Simulation summary

Formula, Space group, System, Functional, Remark, Result
cobalt monosilicide, P2₁3, "I at a vacancy trap on the Si sublattice, I adjacent to 7 Co and 6 Si, including the cost of creating the vacancy, HI as I source with H₂ as by-product, elemental reservoir for the removed Si", r²SCAN+rVV10 on rescaled r²SCAN geometries, not checked against measurements, E_sol (no ZPE) 6.26 eV; ΔE_sol (with r2SCAN ZPE correction) 6.29 eV
"SiO₂/Si(001) (biaxial strain: 1.5%, compressive)", -, Si atom (bonded to 4 O at 1.61 to 1.62 Å; bonded to the added O; 4.7 Å into the amorphous SiO2 from the interface) at interstitial O (charge -1; spin moment 1 μB; 4.1 Å into the amorphous SiO2 from the interface) in a stack, HSE06 ΔSCF, atoms' shifts narrowly missed their lab check; one small model of the interface; the mean of any spin-split line; includes a wider rearrangement of the stack; atoms move off their sites; a lower structure may be missing; the frozen core made Si's shifts 12% too large in test molecules; includes this model's interface dipole; not converged with the cell's size, Si 2p BE shift (zero at the mean line inside defect-free Si) 3.76 eV
dimolybdenum carbide, Pbcn, "diffusion of interstitial boron, along [010], the slowest diffusion direction", r²SCAN+rVV10 + harmonic transition-state theory on rescaled r²SCAN geometries and vibrations, "not checked against measurements; one saddle of the network is mostly a move of host atoms, with an assumed prefactor; most of the impurity would be trapped at vacancies, so a measured diffusivity would be lower", log₁₀[D(100 °C)/(m² s⁻¹)] -44.1; log₁₀[D(400 °C)/(m² s⁻¹)] -27.1; log₁₀[D(800 °C)/(m² s⁻¹)] -19.2; Arrhenius activation energy Ea of diffusion at 400 °C 2.83 eV; log₁₀ of the diffusivity prefactor in m²/s at 400 °C -5.8
OH-terminated α-cristobalite SiO₂(101) with 4.9 single Si-OH groups per nm², -, "band of the O-H stretch of weakly hydrogen-bonded OH bonded to Si (one mode per cell) at the reacting site before the step O-SiMe3* + SiH(NMe2)3 → O-SiH(NMe2)2* + SiMe3(NMe2) (earlier: SiMe3(NMe2) binds at O-H and loses NMe2 as HNMe2), 1.6 nm² per periodic cell", r²SCAN+rVV10, such values missed their lab check in r2SCAN+rVV10; rough for a hydrogen-bonded group, 0→1 transition wavenumber (Morse oscillator estimate) 3497 cm-1
amorphous indium-gallium oxide (3:1 In:Ga), -, "O atom (bonded to 4 In; 2.94 Å from the defect) (the higher in coupling of 2 such) at an O vacancy holding two H (charge 0; as two H on metals; the missing O was bonded to 4 In; nearest metals In at 2.2 Å, In at 2.2 Å, In at 2.2 Å, In at 2.4 Å and In at 3.7 Å)", HSE06 on r²SCAN geometries, such values missed their lab check; a learned potential made the glass, electric quadrupole coupling constant C_Q of the O-17 nucleus 2.09 MHz
InN (P63mc) with C on 2.78% of the In sites (8.9×10²⁰ cm⁻³), -, "periodic array of neutral dopants, at the undoped r2SCAN lattice, site symmetry m, no spin-orbit coupling", LAK on r²SCAN geometries, the same calculation in HSE06 missed its lab check, "calculated bandgap shift of the undoped host with the same number of added electrons and a uniform compensating background -0.018 eV; absorption-edge upshift ΔE (undoped host + jellium, same electron concentration n) 1.662 eV; optical mass m_opt with the donors replaced by host atoms and jellium at the same free-electron count 0.413 m_0; unscreened Drude plasma energy with the dopants replaced by jellium at the same free-electron density 1.72 eV"
otherwise clean Ge(001)-(2×1) surface, -, "reaction Si2H5* → SiH2* + SiH3* (decomposition of an adsorbed fragment; the group's SiH3 moves to a surface Ge atom that is three or more bonds from its site, and its Si atom bonds to a surface Ge atom that is two bonds from its site) at the two atoms of one dimer (Ge-Si2H5 and Ge-H), in-plane supercell area 2.56 nm²", rev-vdW-DF2//r²SCAN+rVV10, "not checked against measurements; a state with two lone dangling bonds may have a lower, spin-polarized form; other bonds change too; the reference surface relaxed to a lower form", reaction energy 0.46 eV
"thermal ALD of ScSi on Sc/Si-terminated ScSi(010) (axes c < a < b) from Sc(MeCp)3, then Si3H8", -, "doses: 10 Pa for 2 s then 100 Pa for 10 s, with 5 s purges", a mean-field microkinetic model on rev-vdW-DF2 (worse than guessing on published processes), "this model missed its lab check; the model has no silicide that is richer in Si; growth from the precursor alone may be false; the precursor already loosens a ligand as it lands; the model has no sink for the precursor's carbon, so any that stays limits growth; no growth of ScSi, with solid SiC favoured; that may be false, as this functional puts deposition too far uphill", "net GPC (Sc, 200 °C) 0.00 atoms/nm²; net GPC (Sc, 300 °C) 0.00 atoms/nm²"
the reaction SiH3CH3* → CH3* + SiH3* on Si-terminated NiSi2(111) precovered with 15.6 Si per nm², -, 1.15 nm² cell, optB88-vdW//rev-vdW-DF2, the same calculation in rev-vdW-DF2 missed its lab check on clean surfaces' barriers; it binds differently on the clean surface, ΔETS relative to the clean surface (gas-phase reference for both) 0.17 eV
monoclinic gallium oxide, -, "sulfur-for-oxygen substitution complexed with a magnesium-for-gallium substitution (S_O–Mg_Ga), charge 0, spin 1/2, on the O site with 3 Ga at a mean 1.91 Å and the Ga site with 6 O at a mean 2.00 Å, about C1 symmetry, nucleus: Mg with 5 O at 1.97 to 2.14 Å and 1 S at 2.55 Å, part of the defect, 2.55 Å from the atom with the most spin", DFT-HSE06, this charge is never the stable one; the isotropic part lacks core polarization, ²⁵Mg principal hyperfine coupling constant of smallest magnitude -0.81 MHz; magnesium-25 hyperfine interaction along the principal axis of second-strongest coupling -0.82 MHz; ²⁵Mg principal hyperfine coupling constant of largest magnitude -3.57 MHz
aqueous-phase hydrolysis of the Al-N linkage by H₃O⁺ in the AlCl₂(H₂O)-NHAl(OH)₂(H₂O) cluster representing AlN, -, "hydrolysis reaction, 3 additional explicit waters, etchant concentration 1 mol/L", B3LYP-D4/C-PCM, "this method missed its lab check; the metal has fewer neighbors than in many solids, so may react far more easily than its film; the metal may hold too few waters; ωB97M-V's barriers on metals are below measured ones; forms with a further bridge, which can be much lower, were left out", ΔG at 25 °C from the lower to the upper of the two points defining the ωB97M-V barrier 60.9 kJ mol⁻¹
amorphous indium-gallium oxide (1:1 In:Ga), -, "O atom (neighbours Ga at 1.86 Å (which has 4 O), Ga at 1.95 Å (6 O), In at 2.09 Å (6 O); 2.39 Å from the defect) at interstitial H (charge -1; as H on metal; nearest metals Ga at 1.5 Å, In at 2.0 Å, In at 2.8 Å, Ga at 3.1 Å and In at 3.5 Å)", HSE06 ΔSCF on r²SCAN geometries, "not checked against measurements; a learned potential made the glass; usually not the lowest form at this charge; without the cell's charged background, about 0.2 eV higher per unit of positive charge", "O 1s chemical shift in binding energy, referenced to the average of all O sites in the defect-free film -0.68 eV"
the aqueous cleavage of the Hf-O bond of Hf(OH)F2-OHf(OH)3 (a cluster model of HfO2) by H2O2 (keeping its O-O bond), -, "3 further explicit waters, etchant at 1 mol/L, a path on which the metal first binds the new group", PBE0-D3(BJ)/SMD//B3LYP-D4, "this method missed its lab check; in ωB97M-V/SMD it lies below a neighboring minimum, so is no barrier from that side; includes the metal's uptake of water; the metal may hold too few waters; forms with a further bridge, which can be much lower, were left out", G(TS2) − G(separated reactants) for H transfer at 25 °C -88.7 kJ mol⁻¹
clean Pd(100) surface after uptake of 19.8 Cl atoms/nm², -, "removal of one surface atom as PdCl2(g), 1.21 nm² slab cell", rev-vdW-DF2//r²SCAN+rVV10, "not checked against measurements; a rebuilt layer, which a real surface needn't reach; an upper bound; its electronic state is in doubt; r2SCAN+rVV10's magnetism here may be an artefact", "minimum removal energy over the sites sampled, any ligands coming from the surface 3.35 eV"
Aurivillius-phase SrBi2Ta2O9, Cmc21, Ru on Bi's site, DFT-r2SCAN, the spin is unsure, unpaired-spin count for q = +5 0.0; unpaired-spin count for q = +4 1; unpaired-spin count for q = +2 3; unpaired-spin count for q = +1 2; unpaired-spin count for q = 0 1; unpaired-spin count for q = -1 0.0
tungsten carbide, P-6m2, "WC structure, uniaxial tensile stress along [2-1-10] superimposed on a constant 4 GPa hydrostatic pressure, stress and strain measured from the pressurized state", DFT-r2SCAN, -, ΔH at tensile strain ε = 1% 2.0 meV per atom; ΔH at tensile strain ε = 2.5% 12.4 meV per atom; ΔH at tensile strain ε = 5% 46.8 meV per atom; ΔH at tensile strain ε = 7.5% 99.2 meV per atom; ΔH at tensile strain ε = 10% 167.1 meV per atom; ΔH at tensile strain ε = 12.5% 246.6 meV per atom